{"compound": "Fe₅CoPt₄", "space_group": "Pmmm, no. 47", "method": "PBEsol", "frequency of the lowest Γ-point optical mode (negative values denote imaginary frequencies) [cm-1]": 37.88}
{"compound": "Hf₂Ti₄In₂C", "space_group": "I4/mmm, no. 139", "method": "PET-OMAD-S (machine-learned potential)", "remark": "doubtful: it relaxed to a cell whose proportions differ from the given one's by over 8%", "frequency of the lowest Γ-point optical mode (negative values denote imaginary frequencies) [cm-1]": 81.06}
{"compound": "Ba2GeO2S2", "space_group": "P21/m", "method": "PBEsol", "frequency of the lowest Γ-point optical mode (negative values denote imaginary frequencies) [cm-1]": 51.78}
{"compound": "KNaZnSe₂", "space_group": "C2/c, no. 15", "method": "PET-OMat-S (machine-learned potential)", "frequency of the lowest Γ-point optical mode (negative values denote imaginary frequencies) [cm-1]": 45.29}
{"compound": "Ti4IrAu", "space_group": "P4/mmm", "method": "PET-MAD-S 1.6 (machine-learned potential)", "frequency of the lowest Γ-point optical mode (negative values denote imaginary frequencies) [cm-1]": 63.28}
{"compound": "Nb₆Mo₅Pt", "space_group": "Immm, no. 71", "method": "PET-OMat-S (machine-learned potential)", "frequency of the lowest Γ-point optical mode (negative values denote imaginary frequencies) [cm-1]": 105.9}
{"compound": "BaSr₂Zn", "space_group": "P4mm, no. 99", "method": "PET-OMAD-S (machine-learned potential)", "frequency of the lowest Γ-point optical mode (negative values denote imaginary frequencies) [cm-1]": 49.01}
{"compound": "Fe₂Ge", "space_group": "P6̄2m, no. 189", "method": "PET-OMat-S (machine-learned potential)", "frequency of the lowest Γ-point optical mode (negative values denote imaginary frequencies) [cm-1]": 43.35}
{"compound": "Ba2Pd6GaAl", "space_group": "R-3", "method": "PET-OMat-S (machine-learned potential)", "frequency of the lowest Γ-point optical mode (negative values denote imaginary frequencies) [cm-1]": 32.77}
{"compound": "TaNb2CrN2", "space_group": "P4/nmm", "method": "MACE-MPA-0 (machine-learned potential)", "frequency of the lowest Γ-point optical mode (negative values denote imaginary frequencies) [cm-1]": 59.69}
{"compound": "VMo2B2", "space_group": "P4/mbm", "method": "PET-OMAD-S (machine-learned potential)", "frequency of the lowest Γ-point optical mode (negative values denote imaginary frequencies) [cm-1]": 156.3}
{"compound": "Hf₅Mn₄Ga", "space_group": "P4/mmm, no. 123", "method": "MACE-MPA-0 (machine-learned potential)", "frequency of the lowest Γ-point optical mode (negative values denote imaginary frequencies) [cm-1]": 44.05}